Calculated properties

compound  theory  Al-O distance in the transition state (breaking bond) [Å]  magnitude of the transition state's imaginary frequency (rigid slab) [cm-1]  net Bader charge on the adsorbate in the transition state [e]  zero-point correction to the forward barrier [eV]
reaction Al(N(CH3)2)2(CH3O)* → Al(N(CH3)2)2* + CH3O* on Al-terminated D023-ZrAl3(110)  rev-vdW-DF2  2.87  141  -1.56  -0.05